First-principles data

[PBEsol] Li3Ag3Sn2 in Pmm2: theoretical band gap = 0.00 eV
[MACE-MPA-0 (machine-learned potential)] NiPtFe2 in Pmmm, #47 (remark: without LO-TO splitting): top optical phonon = 219 cm⁻¹
[PBEsol] SnWO5 in Pm, -1.2% uniaxial strain along [100]: energy relative to the unstrained cell = 1.245 meV/atom, uniaxial stress, positive in tension = -2.128 GPa
[LDA] MoSn2S6 in C2/m, -2.4% biaxial strain in the (001) plane (remark: doubtful: the run may have ended in a false, metastable or unconverged electronic or spin state): density of states within about 0.2 eV of the Fermi level = 0.488 states/eV per atom, spin polarisation near the Fermi level = 14.76 %, largest spin moment on one atom = 0.337 μB
[MEAM (force field)] rock-salt TiN in Fm-3m, +1.5% uniaxial strain along [110]: energy relative to the unstrained cell = 2.709 meV/atom, uniaxial stress, positive in tension = 5.976 GPa
[optB88-vdW] YScInN3 in P3m1: energy of formation = -1.31 eV per atom
[LDA (VWN)] anti-CdI2-type Ag2O, (0001)-plane biaxial strain: +1.5%: theoretical band gap = 0.00 eV [experiment: unstrained Ag2O (Pn-3m): band gap = 1.2 eV]
[r2SCAN] Mg2ZnO3 in P3m1, P3m1 order with 17% unlike pairs: energy of formation = -2.50 eV per atom